Computed values

PBEsol gives trigonal Ba3P2 (P-3m1, No. 164) a shear modulus (VRH average) of 16.25 GPa, a Young's modulus (Voigt–Reuss–Hill average) of 42.48 GPa, a single-crystal elastic constant C11 of 62.55 GPa, a single-crystal elastic constant C12 of 33.83 GPa, a single-crystal elastic constant C13 of 23.55 GPa and a single-crystal elastic constant C33 of 48.66 GPa.
PET-OMat-S (machine-learned potential) gives triclinic Mg2Au4SeS7 (P1, No. 1) a shear modulus (VRH average) of 25.54 GPa, a Young's modulus (Voigt–Reuss–Hill average) of 66.62 GPa, a highest zone-center phonon frequency of the computed cell of 355.9 cm-1, an alloy formation enthalpy from the I41/a parent compounds MgAu2Se4 and MgAu2S4 of 1.036 meV/atom, a νH of 0.304 and an aggregate compressional wave velocity VP of 3.682 km/s.
MACE-MPA-0 (machine-learned potential) gives monoclinic Ba4Zn2Sb3P (Cm, No. 8) a shear modulus (VRH average) of 16.32 GPa, a Young's modulus (Voigt–Reuss–Hill average) of 42.34 GPa, a νH of 0.298, an aggregate compressional wave velocity VP of 3.306 km/s, a polycrystalline transverse sound velocity of 1.775 km/s and a θD^el of 181.2 K.
PBEsol gives orthorhombic CdMg4SSe4 (Imm2, No. 44) a shear modulus (VRH average) of 15.48 GPa, a Young's modulus (Voigt–Reuss–Hill average) of 42.11 GPa, a νH of 0.360, an aggregate compressional wave velocity VP of 4.439 km/s and a polycrystalline transverse sound velocity of 2.076 km/s.
PBEsol gives tetragonal MgAl2GeN4 (I-42m, No. 121) a shear modulus (VRH average) of 99.38 GPa, a Young's modulus (Voigt–Reuss–Hill average) of 251.8 GPa, a single-crystal elastic constant C11 of 263.0 GPa, a single-crystal elastic constant C12 of 129.6 GPa and a single-crystal elastic constant C13 of 150.0 GPa.
MACE-MPA-0 (machine-learned potential) predicts that monoclinic InCu2Ga3O6 (C2/m, No. 12) has a shear modulus (VRH average) of 50.71 GPa, a Young's modulus (Voigt–Reuss–Hill average) of 134.1 GPa, a highest zone-center phonon frequency of the computed cell of 559.5 cm-1, a νH of 0.322, an aggregate compressional wave velocity VP of 5.566 km/s and a polycrystalline transverse sound velocity of 2.851 km/s.
PET-OMat-S (machine-learned potential) predicts that orthorhombic TaZr2MoP4 (Pmm2, No. 25) has a shear modulus (VRH average) of 83.31 GPa, a Young's modulus (Voigt–Reuss–Hill average) of 211.6 GPa, a νH of 0.270, an aggregate compressional wave velocity VP of 6.072 km/s, a polycrystalline transverse sound velocity of 3.410 km/s and a θD^el of 440.2 K.
PBEsol gives Cu2HgGeS3Te (Cm) a shear modulus (VRH average) of 25.54 GPa, a Young's modulus (Voigt–Reuss–Hill average) of 68.34 GPa, a highest zone-center phonon frequency of the computed cell of 347.4 cm-1, a νH of 0.338, an aggregate compressional wave velocity VP of 4.150 km/s and a polycrystalline transverse sound velocity of 2.054 km/s.
PET-OMAD-S (machine-learned potential) predicts that orthorhombic Cs2MgIBr3 (Immm, No. 71) has a shear modulus (VRH average) of 7.01 GPa, a Young's modulus (Voigt–Reuss–Hill average) of 18.34 GPa, a highest zone-center phonon frequency of the computed cell of 220.5 cm-1, an alloy formation enthalpy from the I4/mmm parent compounds Cs2MgBr4 and Cs2MgI4 of 26.38 meV/atom, a νH of 0.309 and an aggregate compressional wave velocity VP of 2.501 km/s.
PBEsol gives InGaAl2N4 (Amm2) a shear modulus (VRH average) of 90.87 GPa, a Young's modulus (Voigt–Reuss–Hill average) of 232.9 GPa, a νH of 0.282, a Vickers hardness (empirical model) of 13.72 GPa and an aggregate compressional wave velocity VP of 7.616 km/s.
PBEsol predicts that hexagonal NaAuTe (P6_3mc, No. 186) has a shear modulus (VRH average) of 14.02 GPa, a Young's modulus (Voigt–Reuss–Hill average) of 36.32 GPa, a single-crystal elastic constant C11 of 102.5 GPa, a single-crystal elastic constant C12 of 60.62 GPa, a single-crystal elastic constant C13 of 6.43 GPa and a single-crystal elastic constant C33 of 19.99 GPa.
PBEsol predicts that Rb5KO2Te (P4/mmm) has a shear modulus (VRH average) of 6.09 GPa, a Young's modulus (Voigt–Reuss–Hill average) of 16.35 GPa, a single-crystal elastic constant C11 of 29.48 GPa, a single-crystal elastic constant C12 of 7.46 GPa and a single-crystal elastic constant C13 of 14.31 GPa.
PBEsol predicts that monoclinic KNaTeBr2Cl4 (C2, No. 5) has a shear modulus (VRH average) of 3.51 GPa, a Young's modulus (Voigt–Reuss–Hill average) of 9.51 GPa, a highest zone-center phonon frequency of the computed cell of 261.1 cm-1, an alloy formation enthalpy from the P312 parent compounds KNaTeBr6 and KNaTeCl6 of -0.716 meV/atom, a νH of 0.353 and an aggregate compressional wave velocity VP of 2.357 km/s.
MACE-MPA-0 (machine-learned potential) predicts that cubic MgHfNi4 (F-43m, No. 216) has a shear modulus (VRH average) of 73.81 GPa, a Young's modulus (Voigt–Reuss–Hill average) of 192.6 GPa, a single-crystal elastic constant C11 of 239.6 GPa, a single-crystal elastic constant C12 of 127.1 GPa, a single-crystal elastic constant C44 of 88.54 GPa and a νH of 0.305.
MACE-MPA-0 (machine-learned potential) gives orthorhombic Cd2HgZnS4 (Pmm2, No. 25) a shear modulus (VRH average) of 17.87 GPa, a Young's modulus (Voigt–Reuss–Hill average) of 48.24 GPa, a highest zone-center phonon frequency of the computed cell of 283.9 cm-1, a νH of 0.350, an aggregate compressional wave velocity VP of 3.863 km/s and a polycrystalline transverse sound velocity of 1.858 km/s.
PET-OMAD-S (machine-learned potential) gives orthorhombic SrYAgSe3 (Cmcm, No. 63) a shear modulus (VRH average) of 13.65 GPa, a Young's modulus (Voigt–Reuss–Hill average) of 37.36 GPa, a νH of 0.368, an aggregate compressional wave velocity VP of 3.340 km/s, a polycrystalline transverse sound velocity of 1.526 km/s and a θD^el of 176.0 K.
PBEsol gives trigonal Cd5HgS5Se (P3m1, No. 156) a shear modulus (VRH average) of 16.56 GPa, a Young's modulus (Voigt–Reuss–Hill average) of 45.44 GPa, a single-crystal elastic constant C11 of 82.43 GPa, a single-crystal elastic constant C12 of 50.42 GPa and a single-crystal elastic constant C13 of 43.64 GPa.
PET-OMat-S (machine-learned potential) predicts that rhombohedral YNiGe2 (R-3m, No. 166) has a shear modulus (VRH average) of 47.21 GPa, a Young's modulus (Voigt–Reuss–Hill average) of 122.1 GPa, a single-crystal elastic constant C11 of 187.9 GPa, a single-crystal elastic constant C12 of 69.14 GPa, a single-crystal elastic constant C13 of 67.27 GPa and a single-crystal elastic constant C33 of 120.9 GPa.
PBEsol gives monoclinic Sn7Se2Te5 (C2/m, No. 12) a shear modulus (VRH average) of 30.03 GPa, a Young's modulus (Voigt–Reuss–Hill average) of 74.62 GPa, a νH of 0.242, an aggregate compressional wave velocity VP of 3.687 km/s, a polycrystalline transverse sound velocity of 2.150 km/s and a θD^el of 229.3 K.
MACE-MPA-0 (machine-learned potential) predicts that tetragonal CaPd2PSi (I4mm, No. 107) has a shear modulus (VRH average) of 38.39 GPa, a Young's modulus (Voigt–Reuss–Hill average) of 102.0 GPa, a single-crystal elastic constant C11 of 149.6 GPa, a single-crystal elastic constant C12 of 50.89 GPa, a single-crystal elastic constant C13 of 85.02 GPa and a single-crystal elastic constant C33 of 159.3 GPa.
PET-OMAD-S (machine-learned potential) predicts that orthorhombic HfGe3O8 (Cmmm, No. 65) has a shear modulus (VRH average) of 114.6 GPa, a Young's modulus (Voigt–Reuss–Hill average) of 292.8 GPa, a νH of 0.278, an aggregate compressional wave velocity VP of 7.227 km/s, a polycrystalline transverse sound velocity of 4.009 km/s and a θD^el of 613.5 K.
MACE-MPA-0 (machine-learned potential) gives orthorhombic WMoRuNi (Pmm2, No. 25) a shear modulus (VRH average) of 80.29 GPa, a Young's modulus (Voigt–Reuss–Hill average) of 218.9 GPa, a νH of 0.363, an aggregate compressional wave velocity VP of 5.382 km/s, a polycrystalline transverse sound velocity of 2.493 km/s and a θD^el of 345.9 K.
PET-OMat-S (machine-learned potential) predicts that Ga3BN2P2 (Pm) has a shear modulus (VRH average) of 80.08 GPa, a Young's modulus (Voigt–Reuss–Hill average) of 196.6 GPa, a νH of 0.228, a Vickers hardness (empirical model) of 12.09 GPa, an aggregate compressional wave velocity VP of 7.009 km/s and a polycrystalline transverse sound velocity of 4.163 km/s.
PET-OMAD-S (machine-learned potential) gives monoclinic MoTiSiGe3 (C2, No. 5) a shear modulus (VRH average) of 98.91 GPa, a Young's modulus (Voigt–Reuss–Hill average) of 242.5 GPa, a νH of 0.226, an aggregate compressional wave velocity VP of 6.174 km/s, a polycrystalline transverse sound velocity of 3.674 km/s and a θD^el of 494.1 K.